| crystal | space group | method | mean atomic volume [Å3/atom] |
|---|---|---|---|
| Ti2PdTe3Se3 | R3 | r²SCAN+rVV10 | 24.9 |
| Al₃InSi₂S₂ | C2 | mBEEF | 22.9 |